{"formula": "Zr4C3Sb", "sg": "P63/mmc", "xc": "r²SCAN", "average QTAIM charge of Zr [e]": 1.82, "average QTAIM charge of C [e]": -2.09, "average QTAIM charge of Sb [e]": -1.03}